Ga2PdPt3Y2 (#156), v_Pt[0] (next to 3 Ga, 4 Pt and 4 Y), supercell size: 32 atoms | r²SCAN | mean outward shift of the defect site's first shell of neighbours: -0.013 Å | largest shift of a host atom: 0.138 Å
NiBaO2 (#63), (100) surface, t_film = 5.6 Å | r²SCAN | mean distance to the nearest neighbour: 1.999 Å | distance between the film's outermost nuclei: 4.220 Å | shortest distance between two atoms: 1.788 Å
PtLuP (#187) | DFT-LDA | density of states within about 0.2 eV of the Fermi level: 0.368 states/eV per atom | mean Fermi velocity: 5.911 10⁵ m/s
Ga2O3 (#60), (010) surface, t_film = 5.0 Å | HSEsol | electron affinity: 4.77 eV; vs measured: Ga2O3 (β): electron affinity 4 eV (bulk)
corundum-type In2O3, Y_In, on 1 of 12 sublattice sites | r²SCAN | lattice constant a: 5.529 Å | lattice constant c: 14.62 Å | mean distance from the doped site to its 6 nearest neighbours: 2.270 Å | change in volume per atom: 1.186 %
PtNb8 (#139), (100) surface, t_film = 9.7 Å | r²SCAN | work function: 3.61 eV
PtTe5 (#10), (100) surface, t_film = 20.4 Å | HISS | work function: 5.28 eV
HfPd2In (P4/mmm), neutral Hf-on-In antisite, 32-atom cell | HSE | density of states within about 0.4 eV of the Fermi level: 0.352 states/eV per atom